K<sub>3</sub>SbTe<sub>3</sub> (R3m, #160) by DFT (PBEsol) -> elastic Debye temperature 136.2 K
ordered In<sub>0.5</sub>Al<sub>0.5</sub>As<sub>0.25</sub>Sb<sub>0.75</sub> (Pmm2, #25) by vdW-DF2 -> elastic Debye temperature 225.8 K
Mg<sub>3</sub>Ba<sub>3</sub>Sb<sub>2</sub>AsH<sub>3</sub> (R3, #146) by vdW-DF-C09 -> elastic Debye temperature 274.2 K
ordered Hf<sub>0.5</sub>Ti<sub>0.5</sub>Ag (P4mm, #99) by DFT (PBEsol) -> elastic Debye temperature 300.0 K
ordered LiSn<sub>0.5</sub>Ge<sub>0.5</sub>Te<sub>2</sub> (Fmm2, #42) by DFT (PBEsol) (remark: doubtful: it relaxed to a cell whose proportions differ from the given one's by over 8%) -> elastic Debye temperature 148.7 K
RbAlO2 (I-42d) by DFT (PBEsol) -> elastic Debye temperature 375.2 K
ordered Ca<sub>2</sub>SeBr<sub>0.5</sub>Cl<sub>1.5</sub> (Cm, #8) by DFT (PBEsol) -> elastic Debye temperature 187.5 K, hole mass (harmonic mean over directions) 0.775 m_e
ordered Na<sub>1.5</sub>Li<sub>0.5</sub>Te (P-4m2, #115) by BEEF-vdW -> elastic Debye temperature 202.5 K
Ti<sub>3</sub>N<sub>4</sub> (C2/m, #12) by DFT (LDA) -> elastic Debye temperature 863.4 K
NbScO<sub>4</sub> (C2/c, #15) by DFT (PBEsol) -> elastic Debye temperature 495.8 K
In5P2As3 (C2) by DFT (PBEsol) -> elastic Debye temperature 256.6 K
BAl<sub>3</sub>N<sub>2</sub>As<sub>2</sub> (Cm, #8) by DFT (PBEsol) -> elastic Debye temperature 546.3 K
Y<sub>2</sub>SeH<sub>4</sub> (R-3m, #166) by hybrid DFT (HSE06) -> elastic Debye temperature 505.4 K
Rb<sub>2</sub>TeBr<sub>4</sub>I<sub>2</sub> (I4/m, #87) by HISS -> elastic Debye temperature 95.23 K
Rh<sub>5</sub>Ge<sub>3</sub> (Cmmm, #65) by DFT (PBEsol) -> elastic Debye temperature 402.8 K
NiAs-type ScTe by DFT (PBEsol) -> elastic Debye temperature 282.6 K
ordered Mg<sub>0.5</sub>Cd<sub>0.25</sub>Zn<sub>0.25</sub>O (I-42m, #121) by DFT (PBEsol) -> elastic Debye temperature 392.0 K
PbHfO<sub>4</sub> (Cmmm, #65) by DFT (r2SCAN) -> elastic Debye temperature 408.5 K
chalcopyrite GaLiSe<sub>2</sub> by HISS -> elastic Debye temperature 260.3 K
ordered BeZn<sub>0.5</sub>Hg<sub>0.5</sub>Se<sub>2</sub> (I-4, #82) by DFT (PBEsol) -> elastic Debye temperature 284.2 K
AgBa<sub>2</sub> (P-3m1, #164) by DFT (PBEsol) -> elastic Debye temperature 97.44 K
AgPbO<sub>2</sub> (P4/mmm, #123) by DFT (r2SCAN) -> elastic Debye temperature 277.0 K
AlAu<sub>2</sub>AsS<sub>4</sub> (P1, #1) by MACE-MPA-0+D3(BJ) (machine-learned potential) -> elastic Debye temperature 154.2 K
Cu2NiSiSe4 (Fmm2) by SevenNet-0 (machine-learned potential) -> elastic Debye temperature 222.7 K